Simulation summary

LuAu3As2 [#12] | WC | mean density of states in a window of roughly ±0.4 eV centred on E_F: 0.226 states/eV per atom
spinel CuRh2Se4 | SCAN | mean density of states in a window of roughly ±0.4 eV centred on E_F: 0.440 states/eV per atom
Ca3Ni7SiGe [R-3m], R-3m order with 100% unlike pairs | DFT-HSE06 | mean density of states in a window of roughly ±0.4 eV centred on E_F: 0.361 states/eV per atom
Ni8Zn5HgGe2 [#65], +1.6% biaxial strain in the (001) plane | DFT-r2SCAN | mean density of states in a window of roughly ±0.4 eV centred on E_F: 0.470 states/eV per atom | E_strain: 1.257 meV atom⁻¹ | ⟨σ_∥⟩ (tension positive): 1.722 GPa
Ir12Co2Ni [#87], +1.6% biaxial strain in the (001) plane | rMS-RPBEl | mean density of states in a window of roughly ±0.4 eV centred on E_F: 1.020 states/eV per atom | spin polarization near the Fermi level: -0.43 % | maximum spin magnetic moment on a single atom: 1.699 Bohr magnetons
GdSn3 [#123], -1.5% uniaxial strain along [110], other dimensions held | DFT-HSE06 | mean density of states in a window of roughly ±0.4 eV centred on E_F: 0.405 states/eV per atom | maximum spin magnetic moment on a single atom: 7.188 Bohr magnetons
VCo3 [P63/mmc], -3% biaxial strain in the (10-10) plane | r2SCAN+rVV10 | mean density of states in a window of roughly ±0.4 eV centred on E_F: 0.774 states/eV per atom | E_strain: 37.07 meV atom⁻¹ | ⟨σ_∥⟩ (tension positive): -19.94 GPa
Ta2Ru3CrN6 [#12] | DFT-r2SCAN | mean density of states in a window of roughly ±0.4 eV centred on E_F: 0.684 states/eV per atom
Hf5Al4 [#193] | r2SCAN+SOC | mean density of states in a window of roughly ±0.4 eV centred on E_F: 0.737 states/eV per atom
NbSe2 [#194], -3% biaxial strain in the (0001) plane | optB88-vdW | mean density of states in a window of roughly ±0.4 eV centred on E_F: 0.596 states/eV per atom
Ba4AgAu2Bi [R3m], R3m order with 50% unlike pairs | DFT-HSE06 | mean density of states in a window of roughly ±0.4 eV centred on E_F: 0.530 states/eV per atom
Au3InSb2 [#63], +2% uniaxial strain along [100], other dimensions held | SCAN | mean density of states in a window of roughly ±0.4 eV centred on E_F: 0.349 states/eV per atom | E_strain: 2.481 meV atom⁻¹ | σ_uniaxial (tensile > 0): 1.977 GPa
Fe2Ru9Cu [#123] | PBEsol+SOC | mean density of states in a window of roughly ±0.4 eV centred on E_F: 1.247 states/eV per atom | maximum spin magnetic moment on a single atom: 1.485 Bohr magnetons | maximum magnitude of the site-projected orbital moment: 0.060 Bohr magnetons
V2Mn3Au [#194] | DFT-PBEsol | mean density of states in a window of roughly ±0.4 eV centred on E_F: 1.132 states/eV per atom | Hill shear modulus: 94.47 GPa | VRH-averaged elastic modulus E: 251.3 GPa | elastic modulus C11: 392.3 GPa | elastic modulus C12: 182.0 GPa | elastic modulus C13: 169.9 GPa
InGa5P2Sb4 [#156], on the lattice of InGa5P2As4 | DFT-HSE06 | mean density of states in a window of roughly ±0.4 eV centred on E_F: 0.071 states/eV per atom
MoPt2Al4 [R-3m] | optB88-vdW | mean density of states in a window of roughly ±0.4 eV centred on E_F: 0.647 states/eV per atom
La2CuO4 [Cmce] | vdW-DF | mean density of states in a window of roughly ±0.4 eV centred on E_F: 0.158 states/eV per atom
MnFe8Co3Pt4 [#99] | DFT-r2SCAN | mean density of states in a window of roughly ±0.4 eV centred on E_F: 0.608 states/eV per atom | spin polarization near the Fermi level: -31.62 % | maximum spin magnetic moment on a single atom: 3.228 Bohr magnetons
Cr3NbHf2N6 [#156], at 5 GPa | DFT-PBEsol | mean density of states in a window of roughly ±0.4 eV centred on E_F: 0.414 states/eV per atom | spin polarization near the Fermi level: 16.75 % | maximum spin magnetic moment on a single atom: 2.351 Bohr magnetons
Hf4ZrSTe9 [#8] | DFT (LDA) | mean density of states in a window of roughly ±0.4 eV centred on E_F: 0.275 states/eV per atom
Ca2Ni6Cu3Ag [#44], +1.5% uniaxial strain along [001] | DFT-r2SCAN | mean density of states in a window of roughly ±0.4 eV centred on E_F: 0.951 states/eV per atom | E_strain: 1.346 meV atom⁻¹ | σ_uniaxial (tensile > 0): 2.045 GPa
La2MnO4 [#139] | DFT-PBEsol | mean density of states in a window of roughly ±0.4 eV centred on E_F: 0.293 states/eV per atom | spin polarization near the Fermi level: -55.55 % | maximum spin magnetic moment on a single atom: 3.182 Bohr magnetons
Sr3LiPd3 [#63], +3.6% shear strain between [010] and [100] | DFT-PBEsol | mean density of states in a window of roughly ±0.4 eV centred on E_F: 0.421 states/eV per atom | E_strain: 2.343 meV atom⁻¹ | shearing stress: 0.851 GPa
TaNbNi4 [P-3m1] | DFT-PBEsol | mean density of states in a window of roughly ±0.4 eV centred on E_F: 1.277 states/eV per atom